First-principles data

PBEsol run on tetragonal ZrO2, -1% (110) biaxial strain finished: ε_zz (z normal to the (110) plane) = 0.413 %
PBEsol run on Sc3In2N5 (I4/mmm, #139), -0.75% (110) biaxial strain finished: ε_zz (z normal to the (110) plane) = 0.534 %
r²SCAN run on Ti2ZrCN2 (I4/mmm), -4.5% biaxial strain in the (110) plane finished: ε_zz (z normal to the (110) plane) = 2.191 %
PBEsol run on YBiV2O8 (I-4m2, #119), -3% (110) biaxial strain finished: ε_zz (z normal to the (110) plane) = 4.283 %
PBE run on NiAuMg2 (P4/mmm, #123), -0.5% (110) biaxial strain finished: ε_zz (z normal to the (110) plane) = 0.841 %
LDA run on W3MoO12 (P4/mmm, #123), -2% (110) biaxial strain finished: ε_zz (z normal to the (110) plane) = 1.611 %
PBE run on TiTaRuCo (P4mm), +1% biaxial strain in the (110) plane finished: ε_zz (z normal to the (110) plane) = -0.930 %
PBEsol run on SnPbGe2 (P-4m2), -1% biaxial strain in the (110) plane finished: ε_zz (z normal to the (110) plane) = 0.993 %
PBE run on Sr2MnCoO6 (P4/mmm, #123), -1% (110) biaxial strain finished: ε_zz (z normal to the (110) plane) = 0.641 %
PBEsol run on Nb3ZrO8 (I-42m, #121), -1.5% (110) biaxial strain finished: ε_zz (z normal to the (110) plane) = -0.209 %
PBEsol run on YBi2O4Cl (P4/mmm, #123), +0.75% (110) biaxial strain finished: ε_zz (z normal to the (110) plane) = -0.265 %
PBE run on rutile GeO2 (P42/mnm, #136), +0.75% (110) biaxial strain finished: ε_zz (z normal to the (110) plane) = -0.222 %
PBEsol run on TiTaRu2 (P4/mmm, #123), +2% (110) biaxial strain finished: ε_zz (z normal to the (110) plane) = -2.050 %
r²SCAN run on TaMoN (P4/nmm, #129), -2.25% (110) biaxial strain finished: ε_zz (z normal to the (110) plane) = 1.282 %
LDA run on ScZr2C3 (I4/mmm, #139), +1.5% (110) biaxial strain finished: ε_zz (z normal to the (110) plane) = -0.661 %
PBE run on WReO6 (P4/mmm, #123), -1.5% (110) biaxial strain finished: ε_zz (z normal to the (110) plane) = 1.181 %